Crystal & Symmetry & Theory & Remark & Energy of mixing from Au2C3S3 and Au2C3Se3 in the P-1 structure [meV/atom] \\
\hline
triclinic Au$_2$C$_3$SeS$_2$ & #2 & DFT (r2SCAN) & doubtful: it includes the strain energy of another functional's geometry & 0.685 \\